Computed values

non-crystalline Al2O3 with 7.2 surface OH groups per square nanometer, reaction O-[C3H9Si]* + WCl5 → O-WCl4* + [C3H9Si]Cl at a full inhibitor layer of (dimethylamino)trimethylsilane (bound by SiMe3(NMe2) + H* → SiC3H9* + C2H7N; 2.7 per nm²), simulation cell cross-section 1.11 nm² / optB88-vdW//r2SCAN+rVV10 (remark: not checked against measurements; one patch of a glass that a learned potential made; the slab has a lower form) / ΔE‡ relative to the separated reactants 0.46 eV / activation energy from the adsorbed state 1.34 eV / reaction energy from the separated reactants to the adsorbed products -1.09 eV / reaction energy including product desorption, relative to the separated reactants -0.60 eV
clean tungsten (110) surface, reaction MoOCl4 → MoOCl3* + Cl* at a full inhibitor layer of butanethiol (bound by BuSH → C4H9* + S* + ½ H2; 2.7 per nm²), simulation cell cross-section 1.48 nm² / optB88-vdW//r2SCAN+rVV10 (remark: not checked against measurements; an unconfirmed saddle; the inhibitors move aside, over an unknown barrier) / ΔE‡ relative to the separated reactants -1.85 eV / activation energy from the adsorbed state 0.44 eV
non-crystalline SiO2 with 4.1 surface OH groups per square nanometer, reaction O-H* + Ru(acac)3 → O-Ru(acac)2* + Hacac (Ru(acac)3 = tris(acetylacetonato)ruthenium) at a full inhibitor layer of (dimethylamino)trimethylsilane (bound by SiMe3(NMe2) + H* → SiC3H9* + C2H7N; 2.8 per nm²), simulation cell cross-section 1.45 nm² / optB88-vdW//r2SCAN+rVV10 (remark: not checked against measurements; from a constrained structure, not a true saddle; one patch of a glass that a learned potential made; the slab has a lower form) / ΔE‡ relative to the separated reactants 2.60 eV
clean ruthenium (0001) surface, reaction RuO4 → RuO4* (between the inhibitors) at a full inhibitor layer of butanethiol (bound by BuSH → C4H9S* + ½ H2; 5.7 per nm²), simulation cell cross-section 1.57 nm² / rev-vdW-DF2//r2SCAN+rVV10 (remark: not checked against measurements; the inhibitors move aside, over an unknown barrier; the top may be a constrained point on the way into the layer) / ΔE‡ relative to the separated reactants 0.52 eV
non-crystalline HfO2 with 6.7 surface OH groups per square nanometer, reaction O-H* + Hf(NMe2)4 → O-Hf(NMe2)3* + HNMe2 (Hf(NMe2)4 = tetrakis(dimethylamido)hafnium) at a full inhibitor layer of ethanethiol (bound by EtSH + OH* → C2H5S* + H2O; 3.3 per nm²), less one molecule per cell,, simulation cell cross-section 1.19 nm² / HSE06-D3(BJ)//r2SCAN+rVV10 (remark: not checked against measurements; an unconfirmed saddle; one patch of a glass that a learned potential made) / ΔE‡ relative to the separated reactants -1.45 eV / TS energy on the inhibited surface relative to that on the uninhibited surface, each at its best site 0.60 eV
amorphous Si3N4, surface groups: 4.3 NH2/nm² + 4.3 NH/nm², reaction N-H* + MoO2Cl2 → N-MoO2Cl* + HCl at a full inhibitor layer of butanoic acid (bound by nPrCOOH + NH2* → C4H7O2* + NH3; 4.3 per nm²), less one molecule per cell,, simulation cell cross-section 1.16 nm² / optB88-vdW//r2SCAN+rVV10 (remark: not checked against measurements; its edge-sharing tetrahedra may be unusually reactive; one patch of a glass that a learned potential made; the slab has a lower form) / ΔE‡ relative to the separated reactants 0.54 eV / activation energy from the adsorbed state 1.41 eV / reaction energy from the separated reactants to the adsorbed products 0.23 eV / reaction energy including product desorption, relative to the separated reactants 0.53 eV
hydroxylated monoclinic ZrO2(-111) facet bearing 4.5 bridging OH groups per square nanometer, reaction O-H* + MoOF4 → O-MoOF3* + HF, simulation cell cross-section 1.33 nm² / rev-vdW-DF2//r2SCAN+rVV10 (remark: r2SCAN+rVV10 missed its lab check on barriers; a lower path may exist) / ΔE‡ relative to the separated reactants -1.80 eV
clean molybdenum (110) surface, reaction Mo(MeCp)(CO)2(NO) → O* + C8H7MoNO2* (Mo(MeCp)(CO)2(NO) = dicarbonyl(methylcyclopentadienyl)(nitrosyl)molybdenum) at a full inhibitor layer of acetylacetone (enol) (bound by Hacac → C5H7O2* + ½ H2; 3.3 per nm²), simulation cell cross-section 1.54 nm² / r2SCAN+rVV10 (remark: not checked against measurements; a higher saddle may lie on the way; the inhibitors move aside, over an unknown barrier) / ΔE‡ relative to the separated reactants 1.47 eV / activation energy from the adsorbed state 2.12 eV / TS energy on the inhibited surface relative to that on the uninhibited surface, each at its best site 8.25 eV
OSG (SiCOH) with two methyl groups per three Si atoms (modeled as Si27C18O45H54), reaction Si-CH3 + CH3OH → Si-OCH3 + CH4 of one molecule with one Si-CH3 bond, scission of a representative 1.83 Å bond, with 3 O and 1 C around the attacked silicon and 3 H and 1 Si around the leaving carbon, whose other bonds lie 108°, 111° and 113° from it / rev-vdW-DF2 on r2SCAN+rVV10 geometries (remark: barely checked against measurements; the glass is a bond-switching model; probably about 0.2 eV too low, to judge by coupled cluster on molecules) / E_TS (vs. free gas + empty glass) 1.79 eV / E_TS − E(lowest state of the molecule beside the bond) 1.75 eV